- (001) tetragonal Pt2Ge surface (space group I4/mmm), sites: 2: the study of adsorption in the RPA (on RPBE's orbitals and structures) E(top) − E(best other site) for H in the RPA 0.29 eV